First-principles data

- FeCo4Ga (C2/m), transition: Curie: r²SCAN linear response MFA Curie temperature from linear-response Jij 2292 K, Weiss temperature from linear-response exchange parameters 2251 K, energy width of the spin-wave dispersion from a linear-response (LR) calculation 1222 meV, spin stiffness D from linear-response theory 577 meV Å²
- Hf5Hg3 (001) surface (P4/mmm): r²SCAN specific surface energy 1.5 J/m2
- SmCuS2 (P21/c): r²SCAN E_form -1.6 eV/atom
- chalcopyrite magnesium silicon phosphide (I-42d): an optimally tuned hybrid (PBE-based) theoretical lowest direct band gap minus fundamental band gap from the optimally tuned hybrid 0.00 eV, SR exact-exchange weight from optimal tuning 25.4 %, spread Ω of the Wannier function used in the optimal tuning 2.95 Å²